Calculated properties

With PBEsol on HSE06 geometries, we obtain for In at the Hf position in HfO2 in Pca2_1 (charge 0, spin 1/2, about C1 symmetry, nucleus: Hf with 7 O at 2.04 to 2.22 Å, 2.04 Å from the atom with the most spin) (remark: a lower, rearranged state exists; the electron may be partly the host's own) a spin density integrated over the atom's Voronoi cell of -0.011 electrons.
With HSE06, we obtain for Ta on Hf's site next to interstitial O in HfZrO4 in Pc (polar orthorhombic phase, Hf and Zr in alternate (001) planes, charge -2, spin 1/2, about C1 symmetry, nucleus: Zr with 7 O at 2.03 to 2.30 Å, 3.42 Å from the atom with the most spin) a spin density integrated over the atom's Voronoi cell of 0.008 electrons, a s-orbital spin population in the atom's PAW sphere of 0.002 electrons and an integrated d spin density inside the atomic PAW sphere of 0.006 electrons.